Computed values

compound	symmetry	functional	result	experiment
B1 GaSb	-	PET-MAD-S 1.6 (machine-learned potential)	bulk elastic modulus 55 GPa	GaSb (zincblende, F-43m): bulk modulus 56 GPa
Sr2AuAsO6	C2/m	GGA-PBEsol	theoretical minimum direct band gap 1.676 eV	-